First-principles data

Crystal  Symmetry  Case  Functional  Remark  Result
AlAsO4  Cmmm, orthorhombic  (100) face, film 6.0 angstroms in thickness  LDA  -  ionization energy 8.33 eV
manganese platinum oxide (MnPt3O8)  R-3m, rhombohedral  -  LDA  not the ground state  energy of formation -1.00 eV/atom